Computed values

Formula  Symmetry  Functional  Result  experiment
HfSeTa  P4/nmm  PBEsol with the coupling to phonons  γ 6.38 mJ/(mol K²)  -
GeSe  Cmc21  an independent-particle absorption spectrum (r2SCAN+rVV10, shifted to HSE06's gap)  birefringence (λ = 589 nm) 0.353; RI at 589 nm 4.38; calculated optical absorption edge minus bandgap 0.46 eV  GeSe (Pnma): refractive index 4.25 (at 589 nm)
VReRhGa  F-43m  r2SCAN  formation energy per atom -0.39 eV per atom  -
NbPdSn  F-43m  PBEsol  V/N 19.8 Å³ per atom  -